Within DFT (LDA), Cs2SeF4Cl2 in I4/m is found to have a calculated widest gap near the Fermi level of 3.074 eV and a calculated gap between filled and empty levels of 3.074 eV.
Within HSE06+D3(BJ), a two-dimensional crystal of Hf2Sn3Se10 in C2/m (2L) is found to have an ionization potential of 6.36 eV.